Calculated properties

When near-interface regular Si–O bond, a-La2O3 on a-SiO2 (2.7 Å into the amorphous SiO2 from interface 1, total charge 0, reaction: among the atoms of Si-O + HF, a step that breaks La-F, La-O, La-O, La-O, La-F, O-Si and O-H and forms La-O, La-O, La-O, La-O, La-H, O-H and Si-F) is calculated with HSE06 (remark: one path at one site in one model; may include a change elsewhere in the stack; not checked against measurements), the EIS relative to neutral site + HF(g) is -1.20 eV and the energy of the final state with respect to the neutral site plus free HF is -0.73 eV.

When an In atom (with a share of the trapped electrons; neighbours O at 2.08, 2.22, 2.36 and 2.56 Å; nearest metal Zn at 3.11 Å; 2.16 Å from the defect) at interstitial H (charge -1; as a hydroxyl; nearest metals In at 2.2 Å, In at 2.5 Å, Zn at 2.5 Å, In at 2.9 Å and Zn at 3.2 Å) in amorphous In-Zn mixed oxide with a molar In-to-Zn ratio of 2:1 is calculated with HSE06 ΔSCF on r²SCAN geometries (remark: not checked against measurements; a learned potential made the glass; it may ionize in a larger cell; metals trap two of the electrons, and in HSE06 such forms are almost never as stable as charge +1; without the cell's charged background, about 0.2 eV higher per unit of positive charge), the XPS chemical shift ΔEb of the In 3d level relative to its mean in the defect-free film is -0.85 eV.